DFT results

1. AgCuCdSiS4 (space group I-4), (001) surface, ending in Ag (out of AgCu) over 2 S, from the bulk band edges: DFT-r2SCAN E_vac − E_CBM 3.63 eV